DFT results

Crystal & Symmetry & System & Theory & Remark & Result \\
\hline
4H-SiC(0001), with one H on each top Si atom, after adsorbing 6.1 HF per nm² & - & removal of one surface atom as CF4(g), 0.98 nm² surface cell & r2SCAN+rVV10 & not checked against measurements; a rebuilt layer, which a real surface needn't reach; an upper bound; on the hexagonally stacked one of this polytype's two terraces & removal energy (at the easiest site found, with any ligands taken from the surface) 10.02 eV \\
clean W(110) & - & Mo(CO)6 adsorbed on a full inhibitor layer of octylphosphonic acid (bound by OctPO3H2 → PC8H18O3* + ½ H2; 5.4 per nm²), 1.48 nm² supercell & rev-vdW-DF2//r2SCAN+rVV10 & not checked against measurements & molecular adsorption energy (negative if bound) -0.47 eV \\
HfO$_2$ (amorphous, initially bare) after O → S substitution at 10.0 nm⁻² & - & reaction O(surface) + 1/2 S2(g) → S(surface) + 1/2 O2(g), 1.20 nm² surface cell & RPBE//r2SCAN+rVV10 & not checked against measurements; a rebuilt layer, which a real surface needn't reach; one patch of a glass that a learned potential made; the slab may be too thin & mean reaction energy (from zero up to this coverage) 2.13 eV \\
the second transition state in the aqueous cleavage of the Si-O bond of Si(CH=CH2)(OH)2-OSiH3 (a cluster model of a low-k film or a silane's monolayer) by H3PO4 & - & 3 further explicit waters, etchant at 1 mol/L, associative path; at this point: H transfer & ωB97M-V/SMD//B3LYP-D4 & - & Si-O Wiberg bond order (bond to the leaving group) 0.45; intrinsic atomic orbital charge on the central Si 1.75 e; intrinsic atomic orbital charge on the leaving O -0.93 e \\
In-Ga-Zn oxide (amorphous, 2:1:1 metal atomic ratio) & - & In atom (bonded to 5 O at 2.05 to 2.29 Å), quenched structure 3, no defects & r²SCAN & such values missed their lab check, which had only other elements; a learned potential made the glass & quadrupole coupling C_Q of ¹¹⁵In 170 MHz; field-gradient asymmetry η 0.59 \\
gas-phase dissociative electron attachment e⁻ + CuCp(NCMe) → Cu(NCMe) + Cp⁻ & - & NCMe: acetonitrile & PBE0-D3(BJ)//ωB97X-D3(BJ) & not checked against measurements & thermochemical threshold energy at 0 K 1.60 eV \\
the gas-phase ligand exchange TaI5 + SiH2Cl2 → TaHI4 + SiHCl2I & - & - & r2SCAN-D4//ωB97X-D3(BJ) & not checked against measurements & reaction enthalpy at 298 K 19.3 kJ/mol \\
rhodium aluminide (RhAl) & Pm-3m & freestanding 0.84-nm-thick (110)-oriented thin film, 4 ML thick & RPBE on rescaled r2SCAN geometries & not checked against measurements & excess energy over the bulk crystal (0 K) 0.334 eV/atom; excess energy per nominal surface area (0 K) 1.66 J/m² \\
pristine TiN(100) & - & reaction [C5H7O2]* + Mo(C6H6)2 → [C5H7O2]Mo(C6H6)* + C6H6 at a full inhibitor layer of acetylacetone (enol) (bound by Hacac → C5H7O2* + ½ H2; 3.4 per nm²), less one molecule per cell,, at a gas pressure of 10 Pa, in a 1.78 nm² simulation cell & transition-state theory on rev-vdW-DF2//r2SCAN+rVV10 & not checked against measurements; a structure isn't fully relaxed; from a constrained structure, not a true saddle; the top may be a constrained point on the way into the layer; with estimated vibrations & log10 of the reaction probability per collision (250 °C) -17.0 \\
oxygen vacancy in amorphous InGaZnO$_4$ & - & 168-atom supercell, sample 8, E$_F$ at the CBM, referenced to ½O$_2$ & DD-PBE0 & a learned potential made the glass; not checked against measurements; corrected for the glass's own relaxation; a lower path may be missing & lowest formation energy plus long-range migration barrier (charge +2) 4.51 eV \\
the reaction Al(CH3)3* → Al(CH3)2* + CH3* on Al-terminated RuAl(100) precovered with 22.3 Ru per nm² & - & 1.07 nm² cell & harmonic transition-state theory on r2SCAN+rVV10//rev-vdW-DF2 & the same calculation in rev-vdW-DF2 missed its lab check on clean surfaces' barriers; the program warned about an electronic state; the layer is metastable; no saddle was found on the path; may be too fast, as any rise to the separated fragments isn't counted & log10 of the reaction probability per collision from the gas (300 °C) 0.0 \\
yttrium aluminum garnet (Y$_3$Al$_5$O$_{12}$) & - & carbon atom occupying an yttrium lattice site & HSE06 & the host's gap may be too narrow; this method missed its lab check & transition level above valence band (+1/0) 3.67 eV; transition level below conduction band (+1/0) 2.63 eV; transition level above valence band (0/-1) 4.21 eV; transition level below conduction band (0/-1) 2.08 eV; transition level above valence band (-1/-2) 5.08 eV; transition level below conduction band (-1/-2) 1.22 eV \\
β-Si3N4(0001) with 6.0 F and 6.0 NH per nm² & - & O atom (in C4H12HfO4; bonded to C and Hf, and to Si of the surface) of reacted Hf(OMe)4 (turned into C4H12FHfO4 (with F from the slab, on Si)), coverage 0.67 per nm² & PBEsol ΔSCF on r2SCAN+rVV10 geometries & its lab check passed, but had no case like this; other products may be lower & core-level O 1s binding energy (from the vacuum level of the adsorbate-free surface, calibrated to one measured line) 538.26 eV \\
In-Ga-Zn oxide (amorphous, 2:1:2 metal atomic ratio) & - & O atom (neighbours Zn at 1.85 Å (which has 4 O), Zn at 1.90 Å (4 O), In at 2.11 Å (5 O)), defect-free quenched configuration #4, spectral broadening 1 eV, measured ZnO peak used as the energy calibration standard & r2SCAN with half a core hole & such values missed their lab check; a learned potential made the glass & onset of the O K-edge absorption (where the cross-section reaches 0.25 Mb) 531.52 eV; centroid of the O K-edge absorption (over 528 to 548 eV) 538.60 eV; peak energy of the O K-edge absorption (1st of 2 peaks) 534.7 eV; peak energy of the O K-edge absorption (2nd of 2 peaks) 537.2 eV \\
reaction H2* → 2 H* on Si-terminated CoSi2(111) precovered with 16.1 Si per nm² & - & surface cell area 1.12 nm² & RPBE//rev-vdW-DF2 & the clean surface was searched harder than the layer; the clean surface's value is doubtful; it binds differently on the clean surface & energy of the transition state less that on the clean surface, both relative to the gas 0.23 eV \\
carbon–neon neutral-atom pair in isolation & - & lowest electronic state located, positive if the negative end points away from Ne & scalar-relativistic r2SCAN & - & dipole moment (1.3 Å apart) 3.31 D; dipole moment (1.4 Å apart) 2.83 D; dipole moment (1.5 Å apart) 2.37 D; dipole moment (1.6 Å apart) 1.94 D; dipole moment (1.8 Å apart) 1.26 D; dipole moment (2 Å apart) 0.78 D \\
otherwise H-passivated Si(001)-(2×1) surface & - & band of the Ge-H stretch of GeH bonded to Ge and two Si (one mode per cell) at the reacting site after the step AsH3(g) → AsH2* + H* (at the two atoms of one dimer (bare Ge and bare Ge)), cell area 2.4 nm² & rev-vdW-DF2 & not checked against measurements; the product may have lower forms & infrared intensity (per cell, field normal to the surface) 21 km/mol \\
RuCp2 adsorbed on hydroxylated β-Ga2O3(010), with 5.8 terminal OH and 5.8 bridging OH per nm² & - & coverage 0.73 per nm², intact & r2SCAN+rVV10 & - & deformation energy of the surface 0.08 eV; deformation energy of the adsorbate 0.02 eV; interaction energy of the deformed adsorbate and surface -1.02 eV; nonlocal dispersion term of the adsorption energy -0.55 eV \\
clean Mo(110) & - & reaction Mo(NMe2)4 → C8H23MoN4* + H* (by C-H scission; Mo(NMe2)4 = tetrakis(dimethylamido)molybdenum) at a full inhibitor layer of bis(dimethylamino)dimethylsilane (bound by SiMe2(NMe2)2 → SiC6H17N2* + ½ H2; 2.0 per nm²), at a gas pressure of 10 Pa, in a 1.54 nm² simulation cell & transition-state theory on optB88-vdW//r2SCAN+rVV10 & not checked against measurements; its electronic state is in doubt; the inhibitors move aside, over an unknown barrier; with estimated vibrations & Arrhenius activation energy of the reaction from the adsorbed state (250 °C) 1.47 eV; log10 of the rate constant of the reaction from the adsorbed state in s⁻¹ (250 °C) -4.8 \\
complex of ReHCl$_4$ with AlH$_2$Cl formed when ReCl$_5$ and AlH$_3$ exchange ligands in the gas phase & - & in the S = 1 spin state & r2SCAN-D4//ωB97X-D3(BJ) & not checked against measurements; strong spin-orbit coupling is left out & enthalpy at 298 K relative to the separated reactants -274.1 kJ/mol \\
clean InN(10-10) & - & reaction Mg (adatom) + In (top layer) → Mg (top layer) + In (adatom) (incorporation of an adatom), 1.61 nm² cell & RPBE//r2SCAN+rVV10 & not checked against measurements & incorporation energy (negative if favourable) -1.32 eV \\
interstitial N at the Si-terminated CoSi$_2$(111)/Ru(0001) coincidence interface & - & 1 solute per 0.86 nm², 7:13 surface unit cell match, twist angle 5.2°, Ru strain 2% and 2% & RPBE & the same calculation in r2SCAN missed its lab check; an idealized interface, with no sites tried inside the Ru; the conductor would break within itself first & Rice-Wang change in the work of separation per solute atom (negative if embrittling) (solute on the Ru fracture surface) -2.07 eV \\
P42/nmc-phase ZrO$_2$ with 1.56% O-site vacancies left uncompensated & - & supercell of Zr$_{32}$O$_{63}$, σ$_{ij}$ = 0 for all components & LDA & not checked against measurements & mean optical permittivity 5.87 \\
a-SiO$_2$ surface, OH coverage 4.1 nm⁻² & - & reaction O-H* + SiMe3(NEt2) → O-SiMe2(NEt2)* + CH4 (first ligand exchange), 1.45 nm² surface cell & RPBE//r2SCAN+rVV10 & not checked against measurements; one patch of a glass that a learned potential made & adsorption energy before reaction (negative if bound) 0.09 eV; reaction energy (from the separated reactants to the separated products) -1.13 eV; reaction energy (from the separated reactants to the separated products, at the best site found) -1.14 eV; reaction energy (from the separated reactants to the adsorbed products, before desorption) -1.01 eV; desorption energy of the gaseous product -0.12 eV \\